Computed values

- melt-quenched amorphous InGaZnO4 (quench rate 270 K/ps), O atom (bonded to 1 In, 1 Ga and 2 Zn; 2.57 Å from the defect) at interstitial H (charge -1; as H on metal; nearest metals Zn at 1.7 Å, In at 1.8 Å, Ga at 3.0 Å, Zn at 3.0 Å and Ga at 3.5 Å): r2SCAN (remark: not checked against measurements; a learned potential made the glass; usually not the lowest form at this charge; without the cell's charged background, about 0.2 eV higher per unit of positive charge; with the core hole its sign may differ) initial-state oxygen 1s core-electron binding energy minus its mean value in the film without defects 0.42 eV, initial-state contribution to the O 1s binding energy shift, referenced to the same atom with no defect present -0.43 eV